Computed values

compound	space group	method	formation energy per atom [eV per atom]
CdZn2Te3	P31m	r²SCAN+D3(BJ)	-0.51
Zr2MoRu	Fm-3m	r²SCAN+rVV10+SOC	-0.29
Ag$_{2}$SeTe$_{3}$Y$_{2}$	Cm, monoclinic	PBEsol	-0.99
AlAsInSb	P3m1, trigonal	r²SCAN	-0.35